Calculated properties

According to DFT-PBE, Cd₃SSeTe (Imm2, orthorhombic) has a hole mass (harmonic mean over directions) of 0.158 m_e, a shear modulus (Hill average) of 15.16 GPa and a Young's modulus (Hill average) of 40.82 GPa.
At the DFT (LDA) level, InAlSbP (Cm, monoclinic) shows a hole mass (harmonic mean over directions) of 0.177 m_e and an energy of mixing from InAlSb2 and InAlP2 in the R3m structure of 21.70 meV/atom.
According to DFT-PBE, Hf₃ZrO₈ (Immm, orthorhombic) has a hole mass (harmonic mean over directions) of 2.012 m_e, a shear modulus (Hill average) of 101.0 GPa, a Young's modulus (Hill average) of 260.9 GPa, a Poisson's ratio (Hill average) of 0.292 and a longitudinal speed of sound in a polycrystal of 6.485 km/s.
According to PBE+D3(BJ), a sheet of In4Se3S (Cm) (2 layers) has a hole mass (harmonic mean over directions) of 1.803 m_e.
According to DFT-PBE, SrPbHfTiO₆ (I4̄, tetragonal) (remark: doubtful) has a hole mass (harmonic mean over directions) of 1.287 m_e.
According to mBJ, Ca₄SnPbO₈ (P2/m, monoclinic) has a hole mass (harmonic mean over directions) of 3.106 m_e.
According to MS2, CsRbTeSe₄ (Cm, monoclinic) (remark: doubtful) has a hole mass (harmonic mean over directions) of 0.786 m_e.
According to DFT-PBE, a two-dimensional crystal of InGa₇Se₅S₃ has a hole mass (harmonic mean over directions) of 2.872 m_e and an energy of mixing from In8Se5S3 and Ga8Se5S3 as such sheets of 8.692 meV/atom.
According to GLLB-SC, a two-dimensional crystal of δ-gallium monoselenide (P6₃mc, hexagonal) (1-layer) has a hole mass (harmonic mean over directions) of 2.931 m_e.
At the vdW-DF-cx level, hafnium zirconate (Pban, orthorhombic) (remark: doubtful) shows a hole mass (harmonic mean over directions) of 1.803 m_e.
At the DFT-PBEsol level, NbSb₃O₁₀ (Cm, monoclinic) (remark: doubtful) shows a hole mass (harmonic mean over directions) of 2.211 m_e.
According to vdW-DF-cx, a two-dimensional crystal of Ge₂TeSe (Pmc2₁, orthorhombic) (N = 4 layers) (remark: doubtful: the gap is so narrow that the bands may be inverted) has a hole mass (harmonic mean over directions) of 0.234 m_e.
According to DFT-PBE, Li₄Zn₄As₃P (P4̄3m, cubic) has a hole mass (harmonic mean over directions) of 0.136 m_e, a shear modulus (Hill average) of 42.76 GPa, a Young's modulus (Hill average) of 102.4 GPa, a highest zone-centre vibration of the computed cell of 366.8 cm⁻¹, an energy of mixing from LiZnAs and LiZnP in the F-43m structure of 3.722 meV/atom and a Poisson's ratio (Hill average) of 0.197.
At the DFT-PBEsol level, MgInGaSnN₄ (Pm, monoclinic) shows a hole mass (harmonic mean over directions) of 0.408 m_e, a shear modulus (Hill average) of 66.51 GPa, a Young's modulus (Hill average) of 172.3 GPa, a highest zone-centre vibration of the computed cell of 666.1 cm⁻¹ and an energy of mixing from MgGa2SnN4 and MgIn2SnN4 in the Pm structure of -1.599 meV/atom.
According to DFT-PBEsol, Si₂GeO₆ (C2, monoclinic) (remark: doubtful) has a hole mass (harmonic mean over directions) of 3.356 m_e.
According to DFT-PBEsol, V4Fe4BiAs3 (P-43m) (remark: doubtful: the gap is so narrow that the bands may be inverted) has a hole mass (harmonic mean over directions) of 1.171 m_e.
At the DFT (LDA) level, SnGe₂N₄ (P2₁/m, monoclinic) (remark: doubtful) shows a hole mass (harmonic mean over directions) of 1.929 m_e.
At the DFT (LDA) level, a two-dimensional crystal of WMoTe₄ (Pmma, orthorhombic) (1-layer) shows a hole mass (harmonic mean over directions) of 0.550 m_e.
At the DFT-PBE level, In₄AlP₅ (I4̄, tetragonal) shows a hole mass (harmonic mean over directions) of 0.171 m_e, a shear modulus (Hill average) of 34.43 GPa, a Young's modulus (Hill average) of 87.45 GPa, an elastic constant C11 of 102.0 GPa and an elastic constant C12 of 40.06 GPa.
At the DFT (LDA) level, a two-dimensional crystal of diarsenic triselenide (C2/m, monoclinic) (1-layer) shows a hole mass (harmonic mean over directions) of 0.690 m_e.
At the DFT (r2SCAN) level, In₃Al₄GaAs₈ (Amm2, orthorhombic) shows a hole mass (harmonic mean over directions) of 0.192 m_e.
According to r²SCAN+D3(BJ), HfGeZrTiO8 (P2) (remark: doubtful) has a hole mass (harmonic mean over directions) of 5.277 m_e.
According to DFT-PBE, Be₃ZnS₂Te₂ (R3m, rhombohedral) has a hole mass (harmonic mean over directions) of 0.352 m_e, a shear modulus (Hill average) of 41.02 GPa, a Young's modulus (Hill average) of 101.8 GPa, an elastic constant C11 of 124.1 GPa and an elastic constant C12 of 39.16 GPa.
At the DFT (LDA) level, In₂VPO₈ (Amm2, orthorhombic) shows a hole mass (harmonic mean over directions) of 1.645 m_e.